SnO2 (P42/mnm): theory against experiment

### Lattice thermal conductivity at 300 K
| source | value | notes |
|---|---|---|
| Boltzmann equation in PET-MAD, on a structure that the potential relaxed and DFT didn't, by the Boltzmann equation in a learned potential | 44.96 W/(m K) | calculated |
| measured | 0.302 W/(cm K), or 30.2 W/(m K) | thermal conductivity, ceramic, 310.5 K, 98 wt% SnO2, bulk density 6.56 g/cm3 |
| measured | 30.4 W/(m K) | thermal conductivity, 328 K |